crystal  space group  system  functional  remark  result
Po₂Bi₂S  R3̄m, no. 166  two-dimensional structure, 1 ML  rev-vdW-DF2  -  CBM effective mass 0.06 mₑ
LaYAgAl  P4mm  Pb substituting for Al, 1 in 8  r2SCAN  -  substitution energy E_sub -0.41 eV
intermetallic La₃Au₈In₃  P1̄, no. 2  neutral gold vacancy defect (5-fold site), supercell size: 28 atoms  v2-sregTM  -  density of states N(E) averaged over approximately EF ± 0.4 eV 0.555 states/eV per atom
Cs4CuNi3As4  P1  -  PBEsol  -  average volume per atom 29.2 Å^3/atom
Ba4AlIn3Sn4H4  P3m1  -  r2SCAN  -  average volume per atom 26.2 Å^3/atom
intermetallic Y₂Rh₂Au  P4/mbm, no. 127  -  OFR2  -  density of states N(E) averaged over approximately EF ± 0.2 eV 0.569 states/eV per atom
Cd₃HgS₂Se₂  R3m, no. 160  -  PET-MAD-S 1.6+D3(BJ) (machine-learned potential)  -  compression modulus 54 GPa
HfZrVS6  R3  neutral Hf vacancy, 36-atom cell  PBEsol+DMFT  -  maximum long-time d-shell magnetic moment in the paramagnetic phase 0.108 Bohr magnetons; largest instantaneous d-shell magnetic moment 1.723 Bohr magnetons
WC-type RuB  -  silver replacing ruthenium, substitution level 1/18  r2SCAN  doubtful  substitution energy E_sub 3.75 eV
Na₃H₂I  Immm, no. 71  -  HISS  -  calculated minimum direct energy gap 5.448 eV; harmonic mean of the directional hole effective masses 1.288 mₑ
potassium manganese vanadium fluoride (KMnVF₆)  P312, no. 149  -  SevenNet-0 (machine-learned potential)  -  average volume per atom 17.1 Å^3/atom
AlIn₂N₂Sb  Cm, no. 8  -  r2SCAN  -  D_calc 6.018 g/cm^3; average nearest-neighbor distance ⟨dNN⟩ 2.118 Å; average distance between Sb and its 4 nearest neighbours 2.698 Å
Zr2HfSiO8  I-4  -  PBEsol  -  direction-averaged optical dielectric constant 4.926; zero-frequency electronic refractive index (directional average) 2.219; Δn (ne − no) -0.066
cadmium zinc selenide (Cd₃Zn₅Se₈)  Pmm2, no. 25  neutral zinc vacancy defect (site 5 of 5), supercell size: 32 atoms, reference: pure elements  r2SCAN  -  energy of formation 3.79 eV
V4AuAlC2  P-6m2  neutral C vacancy, 32-atom cell  HSE06  -  density of states N(E) averaged over approximately EF ± 0.4 eV 0.449 states/eV per atom
CsCuCdSeS  C2/m  -  vdW-DF2  -  CBM effective mass 0.30 mₑ
tin germanide (SnGe₁₁)  Cm, no. 8  antimony replacing tin, substitution level 1/4  PBEsol  -  substitution energy E_sub 0.49 eV
RhPdAs  P-62m  -  mBEEF  doubtful: it includes the strain energy of another functional's geometry  formation energy -0.58 eV per atom
GaAl₃B₂As₆  P3m1, no. 156  tin replacing arsenic (site 6 of 6), substitution level 1/18  r²SCAN+D3(BJ)  -  substitution energy E_sub 2.15 eV
Ir₂BiSbSe₂  P2₁, no. 4  -  LDA  doubtful: it includes the strain energy of another functional's geometry  excess enthalpy over a mechanical mixture of P213 IrBiSe and P213 IrSbSe 5.526 meV per atom
intermetallic Mo₆NiRh  Pm3̄, no. 200  -  PBEsol  -  vt (polycrystal) 3.164 km s⁻¹; θD^el 432.9 K
LaSnO  P4/nmm  (100) surface, 4.0 Å film  r2SCAN  doubtful  density of states N(E) averaged over approximately EF ± 0.2 eV 0.211 states/eV per atom
Mg₄Te₃S  Amm2, no. 38  -  PBEsol  -  CBM effective mass 0.23 mₑ
Ga3Al2P5  C2  -  HISS  -  calculated minimum direct energy gap 3.167 eV
Na₄NiPdCr₂F₁₄  C2/m, no. 12  -  r2SCAN  -  largest atomic spin magnetic moment 2.397 Bohr magnetons
Co₂Ge₃O₈(100) surface  C2/m, no. 12  14.3 Å thick layer  HSE06  -  calculated band gap 3.67 eV
intermetallic Ta₃Mo₂Rh(101) surface  P4/mmm, no. 123  9.1 Å thick layer  MGGAC  -  density of states N(E) averaged over approximately EF ± 0.2 eV 0.761 states/eV per atom
As₂O₃  C2, no. 5  two-dimensional structure, 3 monolayers  r²SCAN+D3(BJ)  -  cleavage energy Ecl 0.24 J m-2
LaAgSeTe  P2₁/c, no. 14  neutral tellurium antisite on the selenium site, supercell size: 32 atoms  PBEsol  -  calculated largest eigenvalue gap in the neighborhood of the Fermi level 0.526 eV; calculated energy gap between occupied and unoccupied states 0.526 eV
tantalum oxide (TaO₂)  P2₁/c, no. 14  (010) surface plane, 4.8 Å thick layer  HSE06  -  conduction band minimum below the vacuum level 3.95 eV
Sc4PtCu2Al  R-3m  (11-20) surface, 9.2 Å film  r2SCAN  -  γ_surf 1.35 J m-2
HfTiS₂Se₂  P2/m, no. 10  antimony replacing titanium, substitution level 1/4  r²SCAN+D3(BJ)  -  a-axis length 5.956 Å; b-axis lattice constant 3.634 Å; lattice parameter c 6.271 Å; average distance from the dopant site to its 6 nearest neighbors 2.639 Å; volumetric strain based on volume per atom 2.485 %